{"formula": "α-cristobalite SiO2(101) surface with 4.9 single silanols/nm²", "case": "etch step (*NH)(*O)2SiF + HF(g) + NH3(g) → (*NH)(*O)SiF2 + *OH + NH3(g) (HF breaking the Si-O back bond, with NH3 as the proton's relay; NH in place of one of the site's O neighbours), 1.63 nm² supercell", "xc": "transition-state theory on HSE06-D3(BJ)//r²SCAN+rVV10 with a CCSD(T) cluster correction", "remark": "r2SCAN+rVV10 missed its lab check on barriers; a barrierless path may exist; a proton is already shared or passed in the adsorbed state; the products lie above the transition state; the saddle may be that of another motion", "log10 k (k in s⁻¹, reaction from the adsorbed state, 25 °C)": -5.4, "log10 k (k in s⁻¹, reaction from the adsorbed state, 250 °C)": 2.8, "log10 k (k in s⁻¹, reaction from the adsorbed state, 600 °C)": 7.2}
{"formula": "a-In–Ga–Zn–O with cation ratio In:Ga:Zn = 3:2:1", "case": "In atom (bonded to 5 O; 3.91 Å from the defect) at an O vacancy holding two H (charge 0; as two H on metals; the missing O was bonded to 1 In, 1 Ga and 1 Zn; nearest metals Ga at 1.8 Å, Zn at 1.9 Å, In at 2.2 Å, Ga at 3.2 Å and Ga at 3.5 Å)", "xc": "r2SCAN meta-GGA", "remark": "such values missed their lab check, which had only other elements; a learned potential made the glass", "¹¹⁵In nuclear quadrupole coupling constant (C_Q) [MHz]": -154, "EFG tensor asymmetry": 0.19}
{"formula": "Ti60Al15C25 with an amorphous structure", "case": "prepared by the melt-quenching technique", "xc": "r²SCAN on PBEsol geometries", "remark": "some light atoms bonded to each other; a learned potential made the glass", "electronic DOS N(ε_F) per atom [states/(eV atom)]": 0.74}
{"formula": "zinc-blende BN", "case": "Cu at the B position, charge -1, spin 1/2, about Cs symmetry, nucleus: B with 4 N at 1.49 to 1.58 Å, 2.6 Å from the atom with the most spin", "xc": "HSE06 hybrid DFT", "remark": "in a test radical the isotropic part was over 25% off the all-electron value", "smallest-magnitude principal value of the ¹¹B hyperfine tensor [MHz]": 0.09, "¹¹B principal hyperfine component A_2 (intermediate in magnitude) [MHz]": 0.37, "¹¹B hyperfine tensor eigenvalue of largest magnitude [MHz]": 4.28, "part of the ¹¹B hyperfine constant a_iso due to core-electron spin polarization [MHz]": -0.05}
{"formula": "a-In–Ga–Zn–O with cation ratio In:Ga:Zn = 2:3:1", "case": "Ga atom (neighbours O at 1.83, 1.86 and 1.89 Å; H at 1.62 Å; nearest metal Ga at 2.81 Å; 1.62 Å from the defect) at an O vacancy with one H 3.4 Å away (charge -1; as H on metal; the missing O was bonded to 2 In, 1 Ga and 1 Zn; the metals nearest to the vacant site are In at 1.5 Å, In at 1.8 Å, In at 2.6 Å, In at 2.8 Å and Ga at 3.4 Å)", "xc": "LAK on r²SCAN geometries", "remark": "such values missed their lab check; a learned potential made the glass; metals trap two of the electrons, and in HSE06 such forms are almost never as stable as charge +1", "⁷¹Ga NMR quadrupolar coupling parameter C_Q [MHz]": 15.4, "EFG tensor asymmetry": 0.75}
{"formula": "extra Ni atom in fluorosilicate glass (SiOF) with 7% F", "case": "0 charge state, average over supercells", "xc": "DD-PBE0 on r²SCAN geometries", "remark": "not checked against measurements; the glass is a bond-switching model; an electronic state is unsure", "migration barrier over 10 Å from the lowest-energy site [eV]": 1.05}
{"formula": "clean Si-Co-Si trilayer-terminated CoSi2(111)", "case": "O atom (bonded to C; one of 7 alike) of intact adsorbed Co2(CO)8, coverage = 0.91/nm2", "xc": "r²SCAN+rVV10", "remark": "at best metastable, as a reacted form is lower", "internuclear distance of the oxygen-carbon bond [Å]": 1.14, "z coordinate relative to the highest non-hydrogen atom of the slab without adsorbate [Å]": 5.7}
{"formula": "regular Al-O bond in the near-interface region of Al2O3 on the As-terminated (001) surface of GaAs", "case": "2.7 Å into the amorphous Al2O3 from interface 1, the upper As-terminated (001) face of GaAs against Al2O3, total charge 0, reaction: Al-O + H2 → Al-H + H-O", "xc": "HISS", "remark": "one path at one site in one model; the bonds that change differ from those named; not checked against measurements", "E_a,fwd [eV]": 0.99, "reverse barrier [eV]": 0.97, "reaction energy ΔE_r (E_FS − E_IS) [eV]": 0.02}